- wurtzite aluminum nitride, (Be$_\text{Al}$ + Zn$_\text{Al}$) complex, charge -1, spin 1/2, about Cs symmetry, nucleus: N with 1 Be at 1.84 Å and 3 Al at 1.87 Å, 2.78 Å from the atom with the most spin: DD-PBE0 on HSE06 geometries isotropic hyperfine parameter A$_{iso}$ of ¹⁴N 10.2 MHz, ¹⁴N anisotropic hyperfine constant b (A∥ = a + 2b) 4.68 MHz, ¹⁴N nuclear quadrupole coupling constant 0.72 MHz, Voronoi spin population of the atom 0.088 electrons
- NbB2 (P6/mmm), Pt on B's site: r2SCAN Bader charge on Pt -1.66 e, μ(Pt) 0 Bohr magnetons, V$_{rel}$ 16.1 Å^3, nearest Pt–B separation 2.01 Å
- reaction 5/2 HfSi(s) + SiHCl3(g) → 7/4 HfSi2(s) + 3/4 HfCl4(g) + 1/2 H2(g): rev-vdW-DF2 (remark: this method missed its lab check, putting depositions too far uphill) reaction energy (electronic) -0.91 eV, Gibbs reaction energy at 200 °C, all gases at 1 bar each -1.11 eV, Gibbs reaction energy at 300 °C, all gases at 1 bar each -1.15 eV, Gibbs reaction energy at 400 °C, all gases at 1 bar each -1.18 eV
- single Cl adatom on 1L h-BN: HSE06//r2SCAN+rVV10 (remark: the same calculation in r2SCAN+rVV10 missed its lab check on barriers) hopping diffusion barrier E$_{hop}$ along the lowest-barrier direction 0.266 eV